{"compound": "V on Ti's site in amorphous Ti42Si8N50", "system": "mean over sites", "method": "PBEsol on r2SCAN geometries", "remark": "not checked against measurements; a learned potential made the glass; sites were chosen for an easy hop of the host's atom", "solute–vacancy binding energy for an adjacent Ti vacancy (positive = attraction) [eV]": 0.10}